First-principles data

Ti4HfS10 (C2/m), biaxially strained by +0.8% in the (001) plane by rVV10 → lowest optical phonon at the zone centre (negative if imaginary) -87.57 cm⁻¹